Simulation summary

polar orthorhombic (Pca21) ZrO2 with Lu on 6.25% of the cation sites and compensating vacancies on 1.56% of the O sites, stress-free, one quasi-random Zr30Lu2O63 cell, single domain, axis 1 the long one and 3 along the polarization as counted from fluorite
functional: LDA
remark: not checked against measurements
piezoelectric charge constant d33: -3.2 pm/V
piezoelectric charge constant d31: 0.4 pm/V
piezoelectric charge constant d32: -3.1 pm/V
piezoelectric charge constant d15: -1.2 pm/V
piezoelectric charge constant d24: 9.6 pm/V
substrate-clamped piezoelectric response d33,f along c: -4.14 pm/V